crystal  case  method  density of states within about 0.2 eV of the Fermi energy [states/eV per atom]
tantalum carbide  (110) film, t ≈ 8 Å, outermost Ta atoms replaced with Ti  optB88-vdW  0.373